DFT results

## free-standing Hf0.5Zr0.5O2 slab (parent phase: antipolar orthorhombic Pbca, orientation: (100), cation layers: 6), indices based on a 10.0 × 5.2 × 5.1 Å unit cell, layered Hf/Zr ordering, 1 adsorbed HCl per face, 27 Å² surface cell
one-shot HSE06 on r2SCAN+rVV10 orbitals and geometries results
remark: not checked against measurements; sensitive to the arrangement of H; the k-mesh can miss a band edge
ionisation energy (mean of both faces): 8.38 eV
electron affinity (mean of both faces): 3.27 eV
calculated band gap (counting any surface states): 5.11 eV